| formula | system | method | remark | highest energy on the proposed pathway, relative to the vapor-phase reactant [eV] |
|---|---|---|---|---|
| the reaction Rh(CH2CHCHCH2)(Cp)* → Rh(CH2CHCHCH2)* + (Cp)* on Rh(111) precovered with 1.9 (Cp) per nm² | 1.57 nm² cell | optB88-vdW//rev-vdW-DF2 | the same calculation in rev-vdW-DF2 missed its lab check on clean surfaces' barriers; no saddle, as the path falls straight to the products | -1.65 |
| Mo3Si(110) surface reaction MoOCl4* → MoOCl3* + Cl* (Si-terminated slab, 8.9 at./nm² of preadsorbed Si) | 1.35 nm² cell | rev-vdW-DF2 | this method missed its lab check on clean surfaces' barriers; no saddle, as the path falls straight to the products; the top lies below the separated reactants or products | -2.06 |
| decomposition of surface-bound O3 to surface-bound O2 and O on Ru(0001) with 2.0 coadsorbed CH2CHCHCH2 per nm² | 1.02 nm² cell | optB88-vdW//rev-vdW-DF2 | the same calculation in rev-vdW-DF2 missed its lab check on clean surfaces' barriers; no saddle, as the path falls straight to the products; a reactant or product has no intact minimum; further bonds break past the saddle | -3.89 |
| elementary step BH3* → BH2* + H* on the Ir(111) surface precovered by 2.5 Me-amd nm⁻² | 1.61 nm² cell, Me-amd: N,N'-dimethylacetamidinate | optB88-vdW//rev-vdW-DF2 | the same calculation in rev-vdW-DF2 missed its lab check on clean surfaces' barriers; any barrier to entering the layer is left out; no saddle was found on the path; further bonds break past the saddle; the top lies below the separated reactants or products | -2.37 |